{"formula": "orthorhombic Sc3Co2Ge3", "sg": "Cmcm, no. 63", "xc": "r2SCAN meta-GGA", "imaginary part of the interband dielectric function at 3 eV": 14, "imaginary part of the interband dielectric function at 5 eV": 9.1}